Computed values

r2SCAN+D3(BJ) predicts that Li5AgIn2Al4Se12 (I-4) has a formation energy referenced to the I-4 phases of Ag3InAl2Se6 and Li3InAl2Se6 of 0.637 meV per atom.